First-principles data

crystal & symmetry & system & theory & theoretical band gap [eV] \\
\hline
Hf₂NbRh₆Zn₃ & Immm & - & HSEsol & 0.00 \\
ordered Cd₀.₂Hg₀.₈Se₀.₂Te₀.₈ & R3m & +3% biaxial strain in the (11-20) plane & DFT-LDA & 0.00 \\
SnPtS₃Se & C2/m & - & r2SCAN+SOC & 0.93 \\
Ge5Si2C & P3m1 & - & HISS & 0.00 \\